Q: What does r2SCAN give for the (101) surface of LaOs2Si2 [I4/mmm] (ending in half a plane of La over Os)?
A: The surface energy σ is 2.35 J/m^2.

Task: estimate the HSE06 result for the point defect Hf_Al in rhombohedral LaAlO3.
Answer: net magnetic moment of the defect with charge +1 0 Bohr magnetons

Q: What does DD-RSH-CAM give for the point defect V_P in orthorhombic ZnSnP14 [Pnma] (crystallographic site 8d, x/a = 0.14, y/b = 0.05, z/c = 0.12) (remark: further charges may be stable)?
A: The trap level E_t − E_v (+/−) is 1.07 eV and the trap depth E_c − E_t (+/−) is 0.81 eV.

Task: estimate the r2SCAN+rVV10 result for a (1 0 3) slab of tetragonal Sr8Bi4OF2 [I4/mmm] (outermost layer SrO, subsurface Sr, from the bulk band edges).
Answer: ionisation energy 2.30 eV